DFT results

Calculations on CrMn2 in #194 with r2SCAN meta-GGA yield a volume per atom of 14.5 Å^3/atom.
With r2SCAN meta-GGA, we obtain for Hf2Co12B7 in #174 a N(E_F) of 0.44 per eV per atom.
With r²SCAN+rVV10, we obtain for CsK2Pb2Br7 in #44 a calculated min. direct gap of 2.58 eV and a calculated band gap with SOC of 1.63 eV.
With r2SCAN meta-GGA, we obtain for CdMnCr4Se8 in F-43m an electron DOS effective mass of 1.1 m0, an effective conduction band density of states (300 K) of 2.7e+19 cm⁻³, a ΔE to next CB (same spin) of 0.07 eV, an energy separation to the opposite-spin conduction band minimum of 0.37 eV, an effective mass of holes of 2.0 m0 and a valence band DOS mass of 2.7 m0.
With r²SCAN+U, we obtain for perovskite GdMnO3 a formation energy relative to the convex hull of 0.0 meV per atom and a mass density of 7.41 g/cm³.
With r²SCAN+rVV10 shifted to the HSE06 gap, we obtain for SrY2Te4 in #63 a calculated absorption onset energy minus bandgap of 0.72 eV, a threshold energy for direct absorption of 10 per micrometer of 2.58 eV, an optical absorption coefficient for vertical transitions at a wavelength of 589 nm of 2.7 per μm and a limiting efficiency of a 0.5-micrometre-thick solar cell based on the direct absorption spectrum of 14.0 %.
Calculations on Ni2Ga in P63/mmc with r2SCAN meta-GGA yield a volume per atom of 11.4 Å^3/atom.
Calculations on Tm3Os in Pnma with r2SCAN meta-GGA yield a formation enthalpy of -0.35 eV/atom.